Computed values

Crystal & Space group & Method & Remark & ΔE$_f$ [eV atom⁻¹] \\
\hline
Y3ZnAl3Si2 & P-62m & r2SCAN+SOC & - & -0.7 \\
Nb$_2$AlC (niobium aluminum carbide) & R$\bar{3}$m & hybrid DFT (HSE06) & - & -0.6 \\
intermetallic Ca$_2$Pt$_3$Sn & R$\bar{3}$m & hybrid DFT (HSE06) & doubtful: it includes the strain energy of another functional's geometry & -1.0 \\
Sr3Ca2Bi2O2 & P-4m2 & vdW-DF-cx & - & -1.9 \\
Sr$_2$ZnCuO$_4$ (strontium zinc copper oxide) & Amm2 & BEEF-vdW & - & -1.9 \\
CdZn$_2$C$_3$N$_6$ & C2/m & MS-B86bl & - & 0.2 \\
NbHf$_2$CN$_2$ & I4/mmm & DFT-LDA & doubtful: it includes the strain energy of another functional's geometry & -1.7 \\
CaCdSe$_2$ (calcium cadmium selenide) & R$\bar{3}$m & DFT-LDA & doubtful: it includes the strain energy of another functional's geometry & -1.2 \\
KLiZrF$_6$ (potassium lithium zirconium fluoride) & P312 & MS-PBEl & - & -3.4 \\
Ba$_2$CuO$_3$ (barium copper oxide) & Immm & hybrid DFT (HSE06) & - & -1.9 \\
Ti$_2$N$_2$O & Cmc2$_1$ & DFT (PBEsol) & - & -1.9 \\
Nb5Mo3 & P4/mmm & PET-OMat-S (machine-learned potential) & - & -0.1 \\
ordered In$_{0.875}$Al$_{0.125}$ & P$\bar{6}$m2 & DFT (PBEsol) & - & 0.1 \\
intermetallic RuCuGa$_2$ & P4/mmm & PET-OMAD-S (machine-learned potential) & - & -0.2 \\
intermetallic CoAg$_7$ & Fmmm & DFT (PBEsol) & - & 0.2 \\
TiSi2C3 & P63mc & PET-MAD-S 1.6 (machine-learned potential) & - & -0.3 \\
intermetallic MoNbV$_4$ & F$\bar{4}$3m & PET-OMat-S (machine-learned potential) & - & 0.0 \\
PdTeIBr & P2$_1$/m & GAM & doubtful: it includes the strain energy of another functional's geometry & -0.3 \\
Sc2MnOs2Sn & P-3m1 & MACE-MPA-0 (machine-learned potential) & - & -0.2 \\
GdCoSi (gadolinium cobalt silicide) & P4/nmm & SOGGA & - & -0.8 \\
Al$_4$AsN$_3$ & P3m1 & PET-OMAD-S (machine-learned potential) & - & -1.0 \\
AlGa$_3$N$_3$As & P3m1 & MACE-MPA-0 (machine-learned potential) & - & -0.4 \\
AlTiCe2O6 & R-3 & DFT-LDA & doubtful: it includes the strain energy of another functional's geometry & -3.5 \\
CdSn2I3Br3 & Cm & DFT-LDA & doubtful: it includes the strain energy of another functional's geometry & -0.9 \\